Calculated properties

At the PBEsol on HSE06 geometries level, the C$_{O}$–In$_{Hf}$ center in monoclinic HfO$_2$ (charge 0, spin 1/2, on the O site with 3 Hf at a mean 2.08 Å, about C1 symmetry, nucleus: In with 5 O at 2.05 to 2.42 Å and 1 C at 2.10 Å, part of the defect, 2.1 Å from the atom with the most spin) (remark: the isotropic part lacks core polarization) shows an isotropic hyperfine coupling constant a$_{iso}$ for ¹¹⁵In of -365 MHz and an axial component of the ¹¹⁵In hyperfine tensor, (A∥ − a$_{iso}$)/2 of 5.90 MHz.

At the PBEsol on HSE06 geometries level, the Al$_{Zr}$–Ta$_{Zr}$ center in monoclinic ZrO$_2$ (charge +1, spin 1/2, about C1 symmetry, nucleus: Zr with 7 O at 2.04 to 2.36 Å, 2.36 Å from the atom with the most spin) (remark: a lower, rearranged state exists) shows a ⁹¹Zr quadrupole coupling constant C$_Q$ of -31.8 MHz and a spin-up minus spin-down electron count in the atom's Voronoi cell of -0.010 electrons.

At the HSE06 (relaxed in HSE06) level, one N atom replacing one O atom in amorphous Ga-Zn oxide (Ga:Zn atomic ratio 2:1) (O position with first-shell Ga at 1.82, 1.95 Å and Zn at 1.98 Å in the undefected host, E$_F$ at the CB minimum, (1/2)N$_2$ and (1/2)O$_2$ as energy references) (remark: a learned potential made the glass; not checked against measurements, and a related check on crystals missed; one site in one model) shows a formation energy at charge +1 of 5.32 eV, a formation energy at charge 0 of 4.31 eV and a formation energy at charge -1 of 3.52 eV.

At the r2SCAN+rVV10 level, a gain peak (mostly the symmetric C-H stretch of CH3 bonded to Si) in the infrared difference spectrum (after less before, reacting groups only, field normal to the surface, 20 cm-1 line width) of the step Ga(CH3)3(g) → Ga(CH3)2* + CH3* (at two bonded surface atoms (bare Si and bare Si)) on Si(110) with adsorbed H covering the rest of the surface (slab model with a cell area of 1.3 nm²) (remark: the product may have lower forms) shows a ν̃_harm of 3005 cm⁻¹.

At the HISS level, Au on Hf's site in HfZrO4 (space group Pc) (net spin 1 μB at charge -4 and 0 μB at charge -5, in a metastable form at charge -4) (remark: one charge is never the lowest (negative U); it has rearranged away from the named sites; an unsure charge correction; such values missed their lab check) shows an E$_{em}$ for electron capture at q = -4 (vertical, if radiative) of 0.91 eV and an E$_{abs}$ for electron photoemission to the conduction band from q = -5 (vertical) of 3.23 eV.

According to DFT-PBEsol, in-plane Si diffusion at the Rh(111)/TiN(111) coincidence interface (Ti-terminated TiN) (16:13 supercell match, relative rotation 13.9°, with the strain (-0.4% and -0.4%) applied to TiN) (remark: the same calculation in r2SCAN missed its lab check; an idealized interface) has a segregation energy relative to the most stable site in bulk Rh (negative = favourable) of 0.00 eV.

According to rev-vdW-DF2, NH$_2$ adsorbed on CsCl-type RuSi(110), Ru/Si termination, N precoverage 6.2 nm⁻² (periodic surface cell of 0.97 square nanometres) (remark: the surface itself rearranges; an adsorbed state may be short-lived) has a Bader net charge Q$_{ads}$ of -0.58 e, a work function change upon adsorption, ΔΦ of -0.62 eV and an ω$_{max}$ of the adsorbate (harmonic) of 3457 cm⁻¹.

At the r2SCAN+rVV10 level, the etch step CHF3(g) → CHF2 (on 1 As) + F (on 1 In) (CHF3 breaking its C-F bond) on bare (110)-oriented InAs substrate (lateral cell size: 1.57 nm²) (remark: charges from the smooth valence density) shows an overall Bader (AIM) charge on the atoms of gas-phase origin at the TS geometry of -0.28 e and a total Bader charge of the gas-derived atoms in the adsorbed product state of -0.99 e.

According to rev-vdW-DF2, the reaction CH3CH2OH* → CH2CH2OH* + H* on Rh(111) precovered with 1.3 hfac per nm² (1.57 nm² cell, hfac: hexafluoroacetylacetonate) has a C-H bond length in the transition state (breaking bond) of 1.55 Å, a TS imaginary mode frequency with a frozen slab (absolute value) of 874 cm⁻¹, a transition-state net Bader charge of the adsorbate of 0.12 e and a ZPVE correction to the forward barrier height of -0.16 eV.

At the RPBE//rev-vdW-DF2 level, the reaction Cu(P(CH3)3)Cp(g) + 1/2 chd(g) → Cu(s) + 1/2 C6H6(g) + CpH(g) + P(CH3)3(g) (chd: 1,3-cyclohexadiene) (remark: this method missed its lab check, putting depositions too far uphill) shows a ΔE$_{rxn}$ (electronic) of -0.50 eV, a free energy of reaction, ΔG$_r$, at 200 °C and a partial pressure of 1 bar for each gas of -1.17 eV, a free energy of reaction, ΔG$_r$, at 300 °C and a partial pressure of 1 bar for each gas of -1.29 eV and a free energy of reaction, ΔG$_r$, at 400 °C and a partial pressure of 1 bar for each gas of -1.41 eV.

According to transition-state theory on r2SCAN+rVV10, the reaction AsH3(g) + Cl* → AsH2* + HCl(g) (exchange with a surface group; the molecule's H atom bonds to the surface group's Cl atom, and the rest of the molecule stays on the surface) at a surface In atom on otherwise bare InP(111)A-(2 × 2) surface (neighbouring P site occupied by H, cell area 1.80 nm²) (remark: not checked against measurements; the barrier may be largely the molecule's release from another site; the products lie above the transition state; the saddle may be that of another motion) has a log10(rate/s⁻¹) per free site from the gas at 1 Torr, 400 °C of -1.5, a log10(rate/s⁻¹) per free site from the gas at 1 Torr, 550 °C of -0.6, a log10(rate/s⁻¹) per free site from the gas at 1 Torr, 700 °C of 0.1, a log10[k(400 °C)/s⁻¹], starting from the adsorbed state of 4.7, a log10[k(550 °C)/s⁻¹], starting from the adsorbed state of 6.2 and a log10[k(700 °C)/s⁻¹], starting from the adsorbed state of 7.3.

At the rev-vdW-DF2//r2SCAN+rVV10 level, the reaction H2O(g) → O(surface) + H2(g) on O adsorbed on clean GaAs(110), coverage 13.3 nm⁻² (in-plane supercell area: 1.35 nm2) (remark: r2SCAN+rVV10 missed its lab check on metals; a rebuilt layer, which a real surface needn't reach) shows an average ΔE of reaction over the coverage range from zero to the present coverage of -0.03 eV.

According to HSE06+D3(BJ)//r2SCAN+rVV10, a single Mn adatom on monolayer 1T-SnS2 (remark: the same calculation in r2SCAN+rVV10 missed its lab check on metal adatoms) has a ΔE$_{ads}$ from the free atom (negative = exothermic) of -3.022 eV.

At the HSE06 on r2SCAN geometries level, an O atom (bonded to 1 In, 1 Ga and 1 Zn; to 2 In, 1 Ga and 1 Zn without the defect; 3.24 Å from the defect) at an O vacancy holding one H (charge -1; as H on metal; the missing O was bonded to 3 In and 1 Ga; nearest metals Ga at 2.0 Å, In at 2.3 Å, In at 2.3 Å, In at 2.4 Å and Ga at 2.8 Å) in amorphous mixed oxide of indium, gallium and zinc in the atomic proportions 2:3:1 (remark: such values missed their lab check; a learned potential made the glass; it may ionize in a larger cell; metals trap two of the electrons, and in HSE06 such forms are almost never as stable as charge +1; includes a lasting rearrangement of the glass) shows a ¹⁷O NMR quadrupolar coupling parameter C_Q of 5.42 MHz.

At the transition-state theory on rev-vdW-DF2//r2SCAN+rVV10 level, the reaction O-H* + GaMe2Cl → O-GaMeCl* + CH4 (first ligand exchange) on hydroxyl-covered β-Ga$_2$O$_3$(010) surface bearing 5.8 terminal and 5.8 bridging OH groups nm⁻² (1.37 nm² simulation cell) (remark: r2SCAN+rVV10 missed its lab check on barriers; a lower path may exist) shows a log10[k(400 °C)/s⁻¹], starting from the adsorbed state of 3.9.

At the DFT-r2SCAN level, Mo$_{Al}$ in wurtzite AlN (space group P6$_3$mc) (charge state -1, 4 unpaired electrons) shows a d(Mo–N) to the closest N atom of 2.07 Å, a d(Mo–N) for the 2nd closest N atom of 2.11 Å and a distance from Mo to each of its 3rd to 4th closest N neighbors of 2.18 Å.

According to DFT-PBEsol, the band of the O-H stretch of OH bonded to two Al (the lower in wavenumber of 2 such; one mode per cell) at the reacting site before the step O-H* + Si(nPr)Cl3 → O-Si(nPr)Cl2* + HCl on hydroxylated (0001) surface of α-Al$_2$O$_3$ at a bridging OH coverage of 15.3 nm⁻² (slab model with a cell area of 1.4 nm²) (remark: not checked against measurements) has a surface-normal component of the infrared intensity per cell of 6.7 km/mol.

At the DFT (LDA) level, Ca/O co-substituted wurtzite Al$_{0.75}$Sc$_{0.25}$N (2.08% of cation sites Ca, 2.08% of anion sites O) (fully relaxed, one Al$_{35}$Sc$_{12}$CaN$_{47}$O SQS, uniform switching through the layered hexagonal (P6_3/mmc) structure) (remark: the same calculation in r2SCAN+rVV10 missed its lab check; real films switch at far lower fields) shows a homogeneous-switching coercive field from the path's steepest slope, forward of 13.2 MV/cm and a backward intrinsic coercive field (maximum-slope estimate from the switching path) of 13.0 MV/cm.

At the transition-state theory on r2SCAN+rVV10 level, the reaction Ta-N + CH3OH → Ta-OCH3 + H-N of one molecule with one Ta-N bond in non-crystalline Ta$_3$N$_5$ (breaking one 1.98 Å bond, chosen for its low saddle-point energy, between an attacked Ta with 5 N ligands and a leaving N linking 3 Ta at 95° and 159° to the bond) (remark: not checked against measurements; a learned potential made the glass; other bonds change too; the search is unsure in glasses with a metal; the attacked bond doesn't fully break; no tunnelling or back reaction) shows a base-10 logarithm of the per-bond reaction rate in s⁻¹ under equilibrium with the gas phase (p = 1 bar, T = 400 °C) of -5.0 and a base-10 logarithm of the per-bond reaction rate in s⁻¹ under equilibrium with the gas phase (p = 1 bar, T = 900 °C) of -1.4.

According to RPBE at r2SCAN's lattice, Be on Ga's site in zinc-blende GaP (space group F-43m) (charge -1, Td symmetry, local vibrational mode: the 3rd highest of 3, mostly of atoms other than the defect's Be, 3-fold degenerate, in a phonon gap) (remark: its lab check passed, but had no case like this) has a harmonic vibrational frequency (64-site supercell, single k-point) of 284 cm⁻¹.

At the DFT (LDA) level, polar orthorhombic Hf$_{0.5}$Zr$_{0.5}$O$_2$ doped with 3.12% Mg (cation-site basis) with both compensating (1.56%) and uncompensated (1.56%) vacancies on the O sites (mechanically free, single SQS configuration Zr$_{16}$Hf$_{15}$MgO$_{62}$, uniform polarization flip, spacer layers turn polar and polar layers turn into spacers) (remark: the same calculation in r2SCAN+rVV10 missed its lab check; real films switch at far lower fields) shows a homogeneous-switching coercive field from the path's steepest slope, forward of 9.4 MV/cm and a backward intrinsic coercive field (maximum-slope estimate from the switching path) of 8.6 MV/cm.

At the PBEsol ΔSCF on r2SCAN+rVV10 geometries level, an O atom (bonded to H and C) of intact adsorbed HCOOH on bare (110) face of In$_{0.5}$Ga$_{0.5}$As (surface coverage 0.69 nm⁻²) (remark: its lab check passed, but had no case like this; the alloy is an ordered stand-in; less sure, as electrons probably drifted into a level that the hole pulls down) shows an E$_B$(O 1s) (adsorbate-free surface E$_{vac}$ = 0, calibrated to one experimental line) of 538.84 eV.

According to r2SCAN+rVV10, a 5-atom Bi cluster on Ag(111) (lowest form found, unreacted with the surface) (remark: this method missed its lab check) has a per-atom dissociation energy of the supported cluster into isolated adatoms of 0.45 eV, a single-atom removal energy, referenced to an isolated adatom on the surface of 0.41 eV, a cluster binding energy per atom with respect to atoms in vacuum (> 0 if bound) of 2.88 eV and an E_3 + E_2 − E$_N$ (adsorbed clusters, N the total number of atoms) of 0.50 eV.

At the harmonic transition-state theory on optB88-vdW//rev-vdW-DF2 level, the reaction AlH3(N(CH3)3)* → AlH3* + N(CH3)3* on Al/Ni-terminated NiAl(110) precovered with 2.1 PF3 per nm² (periodic surface cell of 0.94 square nanometres) (remark: the same calculation in rev-vdW-DF2 missed its lab check on clean surfaces' barriers; only an estimate, as no saddle converged; may be too fast, as any rise to the separated fragments isn't counted) shows a log10(k$_f$/s⁻¹) at 200 °C of 5.4, a log10(k$_f$/s⁻¹) at 300 °C of 6.9, a log10(k$_f$/s⁻¹) at 400 °C of 8.0 and a log10(s$_r$) at 300 °C, with s$_r$ the reactive sticking coefficient without blocking by the layer of 0.0.